Within r²SCAN with hybrid band edges, the amorphous Nb2Zr2O9/WSe2 monolayer insulator-semiconductor interface (remark: a learned potential made the glass; this method failed its lab check) is found to have a conduction band offset (insulator relative to the semiconductor) of 0.16 eV.
Tl(0001)/α-cristobalite-type SiO2(111) was studied in r²SCAN+rVV10 with HSE06 band edges, where its electron injection barrier equals 1.79 eV.
Within r²SCAN+rVV10 with HSE06 band edges, BiOBr monolayer contacted by Mo(110) (remark: this method failed a lab check: a barrier's change between two contacts, against spectra) is found to have an electron injection barrier of -0.738 eV.
Li(111) [Im-3m]/Pb2ZrTiO6(110) [I4mm] [perovskite (100)] was studied in r²SCAN+rVV10 with HSE06 band edges (remark: this method failed a lab check: a barrier's change between two metals on one substrate), where its electron injection barrier equals 0.40 eV.
Within r²SCAN+rVV10 with HSE06 band edges, AuZn(110) [Pm-3m]/BiAlO3(11-20) [R3c] (remark: this method failed a lab check: a barrier's change between two metals on one substrate) is found to have an electron injection barrier of 0.82 eV.
Within r²SCAN+rVV10 with HSE06 band edges, P63/mmc CuS(0001) on C2221 Y3TaO7(110) (remark: this method failed a lab check: a barrier's change between two metals on one substrate) is found to have an electron injection barrier of 2.08 eV and a hole injection barrier of 2.99 eV.
Within r²SCAN with HSE06 band edges, YC2 on InAlAs2(001) (remark: this method failed its lab check) is found to have an electron injection barrier of 0.52 eV and a hole injection barrier of 0.84 eV.
I41md NbAs(001) on P63/mmc BN(0001) was studied in r²SCAN+rVV10 with HSE06 band edges (remark: this method failed a lab check: a barrier's change between two metals on one substrate), where its electron injection barrier equals 3.01 eV and its hole injection barrier equals 2.49 eV.
Within r²SCAN+rVV10 with HSE06 band edges, MnAl(201) [P4/mmm]/CsPbF3(110) [Pm-3m] (remark: this method failed a lab check: a barrier's change between two metals on one substrate) is found to have an electron injection barrier of 1.90 eV.
Pd4Se(110) [P-421c]/PoO2(110) [Fm-3m] was studied in r²SCAN+rVV10 with HSE06 band edges (remark: this method failed a lab check: a barrier's change between two metals on one substrate), where its electron injection barrier equals 0.02 eV.
the TiN/InGaAs2(001) contact was studied in r²SCAN with HSE06 band edges (remark: this method failed a lab check: a barrier's change between two contacts on one III–V crystal; this method failed a lab check: a barrier's change between two nitrides or other such compounds on Si or Ge), where its electron injection barrier equals -0.01 eV and its hole injection barrier equals 0.53 eV.
Ta on Ga2AsSb(001) was studied in r²SCAN with HSE06 band edges (remark: this method failed a lab check: a barrier's change between two contacts on one III–V crystal; this method failed a lab check: a barrier's change between two nitrides or other such compounds on Si or Ge), where its electron injection barrier equals 0.22 eV and its hole injection barrier equals 0.19 eV.
Bi2Te3 monolayer contacted by W(110) was studied in r²SCAN+rVV10 with HSE06 band edges (remark: the sheet didn't stay whole; this method failed a lab check: a barrier's change between two contacts, against spectra), where its electron injection barrier equals -0.272 eV and its hole injection barrier equals 0.71 eV.
Within r²SCAN+rVV10 with HSE06 band edges, BiOCl monolayer contacted by Ag(110) (remark: this method failed a lab check: a barrier's change between two contacts, against spectra) is found to have an electron injection barrier of -0.528 eV.
Ga on F-terminated diamond(001) was studied in r²SCAN with HSE06 band edges (remark: this method failed its lab check), where its electron injection barrier equals 1.24 eV.
BiOI monolayer contacted by Re(0001) was studied in r²SCAN+rVV10 with HSE06 band edges (remark: this method failed a lab check: a barrier's change between two contacts, against spectra), where its electron injection barrier equals -0.721 eV.